At the r2SCAN+rVV10 level, a vacuum-separated Hf₀.₅Zr₀.₅O₂ (001) slab containing 12 cation layers and constructed from the monoclinic structure (space group P21/c) (alternately stacked hafnium and zirconium planes, uncoated) (remark: not checked against measurements) shows a mean cation Bader charge in cation layer 7 (counted from the face with the higher vacuum level) of 2.66 e, a mean cation Bader charge in cation layer 8 (counted from the face with the higher vacuum level) of 2.66 e, a mean cation Bader charge in cation layer 9 (counted from the face with the higher vacuum level) of 2.66 e, a mean cation Bader charge in cation layer 10 (counted from the face with the higher vacuum level) of 2.66 e, a mean cation Bader charge in cation layer 11 (counted from the face with the higher vacuum level) of 2.66 e and a mean cation Bader charge in cation layer 12 (counted from the face with the higher vacuum level) of 2.59 e.
According to r2SCAN+rVV10, an unsupported 8-cation-layer (101) slab cleaved from ferroelectric o-HfO₂ (Pca21) (spontaneous polarization along c, (1×2) supercell, 1 O²⁻/73 Å² shifted from the − face to the + face) (remark: not checked against measurements) has a mean cation Bader charge in cation layer 7 (counted from the polarization's positive face) of 2.65 e and a mean cation Bader charge in cation layer 8 (counted from the polarization's positive face) of 2.58 e.
According to r2SCAN+rVV10, a free-standing (101) film of 8 cation layers cut from polar orthorhombic (Pca21) ZrO2 (polar axis c, with 1 × (O replaced by N on the positive face and O replaced by F on the negative face) per 37 Å² cell) (remark: not checked against measurements) has a mean cation Bader charge in cation layer 7 (counted from the polarization's positive face) of 2.68 e and a mean cation Bader charge in cation layer 8 (counted from the polarization's positive face) of 2.64 e.
At the r2SCAN+rVV10 level, a freestanding (210)-oriented film of rocksalt MgO (Fm-3m, 16 cation layers thick) (2×1 slab, coverage of 4 H₂O per 39 Å² on each face) (remark: not checked against measurements) shows a mean cation Bader charge in cation layer 7 (counted from the surface, mean of both faces) of 1.67 e and a mean cation Bader charge in cation layer 8 (counted from the surface, mean of both faces) of 1.67 e.